{"compound": "regular O atom near the interface of SiO2 on Si0.75Ge0.25(001) strained to Si", "system": "0.5 Å into the amorphous SiO2 from interface 2, total charge +1, reaction: H in a bond of the channel → H on the interface's O", "method": "HISS", "remark": "one path at one site in one model; an end point may not be fully relaxed; more than one step, with one saddle converged; the reactants have a lower arrangement; not checked against measurements", "forward barrier [eV]": 1.50}